Simulation summary

- amorphous In-Ga-Zn oxide (In:Ga:Zn = 2:3:1), O atom (bonded to 1 In and 2 Ga; 3.34 Å from the defect) at interstitial H (charge +1; as a hydroxyl; nearest metals Ga at 2.4 Å, Ga at 2.7 Å, Ga at 2.7 Å, Ga at 3.4 Å and In at 3.5 Å): r2SCAN meta-GGA (remark: not checked against measurements; a learned potential made the glass; without the cell's charged background, about 0.2 eV higher per unit of positive charge; with the core hole its sign may differ) initial-state O 1s core-level shift (CLS) from the mean O binding energy in the defect-free film 0.39 eV, defect-induced initial-state shift in the O 1s binding energy of the same atom 0.14 eV
- In-Ga-O in the amorphous phase (In:Ga at. ratio 1:1), O atom (bonded to 2 In and 1 Ga; 2.53 Å from the defect) at interstitial H (charge -1; as H on metal; nearest metals Ga at 1.8 Å, In at 2.1 Å, In at 2.3 Å, In at 3.0 Å and Ga at 3.3 Å): r2SCAN meta-GGA (remark: not checked against measurements; a learned potential made the glass; usually not the lowest form at this charge; without the cell's charged background, about 0.2 eV higher per unit of positive charge; with the core hole its sign may differ) initial-state O 1s core-level shift (CLS) from the mean O binding energy in the defect-free film -0.42 eV, defect-induced initial-state shift in the O 1s binding energy of the same atom -0.19 eV
- In-Ga-O in the amorphous phase (In:Ga at. ratio 3:1), O atom (bonded to 4 In; 2.72 Å from the defect) at an O vacancy with one H 3.2 Å away (charge -1; as H on metal; the missing O was bonded to 4 In; the metals nearest to the vacant site are In at 1.8 Å, In at 1.8 Å, In at 2.4 Å, In at 3.8 Å and In at 3.8 Å): r2SCAN meta-GGA (remark: not checked against measurements; a learned potential made the glass; metals trap two of the electrons, and in HSE06 such forms are almost never as stable as charge +1; without the cell's charged background, about 0.2 eV higher per unit of positive charge; with the core hole its sign may differ) initial-state O 1s core-level shift (CLS) from the mean O binding energy in the defect-free film -0.56 eV, defect-induced initial-state shift in the O 1s binding energy of the same atom -0.36 eV
- In₂O₃ with an amorphous structure, O atom (bonded to 3 In; 3.58 Å from the defect) at interstitial H (charge -1; as a hydroxyl; nearest metals In at 2.6 Å, In at 2.7 Å, In at 2.7 Å, In at 2.8 Å and In at 2.9 Å): r2SCAN meta-GGA (remark: not checked against measurements; a learned potential made the glass; it may ionize in a larger cell; metals trap two of the electrons, and in HSE06 such forms are almost never as stable as charge +1; includes a lasting rearrangement of the glass; without the cell's charged background, about 0.2 eV higher per unit of positive charge; with the core hole its sign may differ) initial-state O 1s core-level shift (CLS) from the mean O binding energy in the defect-free film -0.17 eV, defect-induced initial-state shift in the O 1s binding energy of the same atom 0.14 eV
- amorphous In-Ga oxide (In:Ga = 1:2), O atom (bonded to 1 In and 2 Ga; 3.34 Å from the defect) at an O vacancy holding one H (charge +1; as H on metal; the missing O was bonded to 1 In and 3 Ga; nearest metals Ga at 1.9 Å, Ga at 1.9 Å, Ga at 2.4 Å, In at 2.7 Å and Ga at 3.2 Å): r2SCAN meta-GGA (remark: not checked against measurements; a learned potential made the glass; without the cell's charged background, about 0.2 eV higher per unit of positive charge; with the core hole its sign may differ) initial-state O 1s core-level shift (CLS) from the mean O binding energy in the defect-free film -0.10 eV, defect-induced initial-state shift in the O 1s binding energy of the same atom 0.10 eV
- melt-quenched amorphous InGaZnO₄ (quench rate 3 K/ps), O atom (bonded to 2 In and 1 Ga; 3.10 Å from the defect) at an O vacancy holding one H (charge -1; as H on metal; the missing O was bonded to 2 In and 2 Zn; nearest metals In at 1.7 Å, Zn at 1.9 Å, In at 2.1 Å, Zn at 2.4 Å and Ga at 3.4 Å): r2SCAN meta-GGA (remark: not checked against measurements; a learned potential made the glass; it may ionize in a larger cell; metals trap two of the electrons, and in HSE06 such forms are almost never as stable as charge +1; without the cell's charged background, about 0.2 eV higher per unit of positive charge; with the core hole its sign may differ) initial-state O 1s core-level shift (CLS) from the mean O binding energy in the defect-free film -0.12 eV, defect-induced initial-state shift in the O 1s binding energy of the same atom -0.18 eV
- Ga-Zn-O in the amorphous phase (Ga:Zn at. ratio 1:2), O atom (bonded to 1 Ga and 3 Zn; 3.20 Å from the defect) at an O vacancy (charge 0; the missing O was bonded to 1 Ga and 3 Zn; nearest metals Ga at 1.4 Å, Zn at 1.6 Å, Zn at 2.2 Å, Zn at 2.3 Å and Zn at 3.2 Å): r2SCAN meta-GGA (remark: not checked against measurements; a learned potential made the glass; with the core hole its sign may differ) initial-state O 1s core-level shift (CLS) from the mean O binding energy in the defect-free film 0.27 eV, defect-induced initial-state shift in the O 1s binding energy of the same atom 0.06 eV
- In-Ga-Zn oxide (amorphous, 1:2:1 metal atomic ratio), O atom (bonded to 1 In, 1 Ga and 1 Zn; 3.27 Å from the defect) at an O vacancy (charge +2; the missing O was bonded to 1 In and 2 Ga; nearest metals Ga at 2.1 Å, Ga at 2.3 Å, In at 3.2 Å, In at 3.4 Å and Ga at 3.5 Å): r2SCAN meta-GGA (remark: not checked against measurements; a learned potential made the glass; the structure isn't a minimum in HSE06; includes a lasting rearrangement of the glass; without the cell's charged background, about 0.2 eV higher per unit of positive charge; with the core hole its sign may differ) initial-state O 1s core-level shift (CLS) from the mean O binding energy in the defect-free film -0.16 eV, defect-induced initial-state shift in the O 1s binding energy of the same atom 0.36 eV
- In-Ga-O in the amorphous phase (In:Ga at. ratio 2:1), O atom (bonded to 4 In; 3.87 Å from the defect) at interstitial H (charge -1; as a hydroxyl; nearest metals In at 2.8 Å, In at 2.8 Å, In at 3.0 Å, In at 3.0 Å and In at 3.2 Å): r2SCAN meta-GGA (remark: not checked against measurements; a learned potential made the glass; metals trap two of the electrons, and in HSE06 such forms are almost never as stable as charge +1; includes a lasting rearrangement of the glass; without the cell's charged background, about 0.2 eV higher per unit of positive charge; with the core hole its sign may differ) initial-state O 1s core-level shift (CLS) from the mean O binding energy in the defect-free film -0.02 eV, defect-induced initial-state shift in the O 1s binding energy of the same atom -0.18 eV
- In-Zn-O in the amorphous phase (In:Zn at. ratio 2:1), O atom (bonded to 2 In and 2 Zn; to 3 In without the defect; 3.12 Å from the defect) at an O vacancy (charge +2; the missing O was bonded to 2 In and 1 Zn; nearest metals In at 2.4 Å, Zn at 2.6 Å, In at 2.8 Å, In at 3.0 Å and In at 3.1 Å): r2SCAN meta-GGA (remark: not checked against measurements; a learned potential made the glass; without the cell's charged background, about 0.2 eV higher per unit of positive charge; with the core hole its sign may differ) initial-state O 1s core-level shift (CLS) from the mean O binding energy in the defect-free film -0.22 eV, defect-induced initial-state shift in the O 1s binding energy of the same atom 0.11 eV
- In-Ga-O in the amorphous phase (In:Ga at. ratio 1:5), O atom (bonded to 2 Ga; 3.91 Å from the defect) at an O vacancy holding one H (charge -1; as H on metal; the missing O was bonded to 1 In and 2 Ga; nearest metals Ga at 1.3 Å, Ga at 1.8 Å, In at 2.4 Å, Ga at 3.1 Å and Ga at 3.6 Å): r2SCAN meta-GGA (remark: not checked against measurements; a learned potential made the glass; the structure isn't a minimum in HSE06; it may ionize in a larger cell; metals trap two of the electrons, and in HSE06 such forms are almost never as stable as charge +1; without the cell's charged background, about 0.2 eV higher per unit of positive charge; with the core hole its sign may differ) initial-state O 1s core-level shift (CLS) from the mean O binding energy in the defect-free film -1.38 eV, defect-induced initial-state shift in the O 1s binding energy of the same atom 0.11 eV
- In-Zn-O in the amorphous phase (In:Zn at. ratio 1:3), O atom (bonded to 1 In and 3 Zn; 3.56 Å from the defect) at an O vacancy (charge +2; the missing O was bonded to 1 In and 4 Zn; nearest metals Zn at 2.0 Å, Zn at 2.1 Å, Zn at 2.3 Å, In at 2.4 Å and Zn at 3.0 Å): r2SCAN meta-GGA (remark: not checked against measurements; a learned potential made the glass; includes a lasting rearrangement of the glass; without the cell's charged background, about 0.2 eV higher per unit of positive charge; with the core hole its sign may differ) initial-state O 1s core-level shift (CLS) from the mean O binding energy in the defect-free film -0.36 eV, defect-induced initial-state shift in the O 1s binding energy of the same atom -0.29 eV
- amorphous In-Ga-Zn oxide (In:Ga:Zn = 1:4:1), O atom (bonded to 2 In and 1 Ga; 3.40 Å from the defect) at an O vacancy holding one H (charge +1; as H on metal; the missing O was bonded to 2 Ga and 1 Zn; nearest metals Ga at 1.9 Å, Ga at 1.9 Å, Zn at 2.3 Å, Zn at 3.6 Å and Zn at 3.7 Å): r2SCAN meta-GGA (remark: not checked against measurements; a learned potential made the glass; without the cell's charged background, about 0.2 eV higher per unit of positive charge; with the core hole its sign may differ) initial-state O 1s core-level shift (CLS) from the mean O binding energy in the defect-free film 0.35 eV, defect-induced initial-state shift in the O 1s binding energy of the same atom 0.12 eV
- In-Ga-Zn oxide (amorphous, 3:2:1 metal atomic ratio), O atom (bonded to 1 In, 2 Ga and 1 Zn; 3.32 Å from the defect) at an O vacancy (charge +2; the missing O was bonded to 2 In, 1 Ga and 1 Zn; nearest metals In at 2.5 Å, Zn at 2.5 Å, In at 2.6 Å, Ga at 3.1 Å and Ga at 3.1 Å): r2SCAN meta-GGA (remark: not checked against measurements; a learned potential made the glass; without the cell's charged background, about 0.2 eV higher per unit of positive charge; with the core hole its sign may differ) initial-state O 1s core-level shift (CLS) from the mean O binding energy in the defect-free film 0.03 eV, defect-induced initial-state shift in the O 1s binding energy of the same atom -0.05 eV
- In-Zn-O in the amorphous phase (In:Zn at. ratio 1:5), O atom (bonded to 3 Zn; to 4 Zn without the defect; 1.63 Å from the defect) at interstitial H (charge +1; as a hydroxyl; nearest metals Zn at 2.3 Å, Zn at 2.4 Å, Zn at 2.8 Å, Zn at 2.8 Å and Zn at 2.8 Å): r2SCAN meta-GGA (remark: not checked against measurements; a learned potential made the glass; without the cell's charged background, about 0.2 eV higher per unit of positive charge; with the core hole its sign may differ) initial-state O 1s core-level shift (CLS) from the mean O binding energy in the defect-free film -0.03 eV, defect-induced initial-state shift in the O 1s binding energy of the same atom 0.09 eV
- amorphous In-Ga-Zn oxide (In:Ga:Zn = 5:1:6), O atom (bonded to 1 In and 3 Zn; 3.27 Å from the defect) at interstitial H (charge -1; as H on metal; nearest metals Zn at 1.6 Å, In at 2.0 Å, In at 3.3 Å, In at 3.3 Å and Zn at 3.4 Å): r2SCAN meta-GGA (remark: not checked against measurements; a learned potential made the glass; usually not the lowest form at this charge; without the cell's charged background, about 0.2 eV higher per unit of positive charge; with the core hole its sign may differ) initial-state O 1s core-level shift (CLS) from the mean O binding energy in the defect-free film -0.24 eV, defect-induced initial-state shift in the O 1s binding energy of the same atom -0.23 eV